Al4Ba [I4/mmm, tetragonal], neutral Al self-interstitial, barium-rich, 25 atoms/cell by DFT-PBEsol → E_f 2.98 eV
ZnS [R3m], As substituting for S (site 1 of 3), 1 in 12 by PBEsol+D3 → substitution energy 2.98 eV
NiPdPt6Si8 [Cm, monoclinic] by DFT-PBEsol → E_form -0.71 eV/atom
kesterite Cu2S4SnZn, Sb on the Sn site, site fraction 1/4 by DFT-PBEsol (remark: doubtful: it includes the strain energy of another functional's geometry) → substitution energy 1.13 eV